clean Ge(100)-p(2×2) with buckled dimers, surface Ge atom (bonded to 3 Ge, and to Hf of the adsorbate; 0.2 Å below the adsorbate-free surface's top heavy atom; one of 2 alike) beside the adsorbed product of the step Hf(NEtMe)4 → Hf(NEtMe)3* + NEtMe*, surface concentration Γ = 0.78 nm⁻² by PBEsol ΔSCF on r2SCAN+rVV10 geometries (remark: its lab check passed, but had no case like this; a 3p hole stands in for the 3d one; the product may have lower forms) → binding energy E_b of the germanium 3d5/2 level with respect to the vacuum level of the surface without adsorbates (calibrated to one measured line) 33.43 eV, Ge 3d5/2 chemical shift referenced to the substrate's own Ge 3d5/2 line -0.39 eV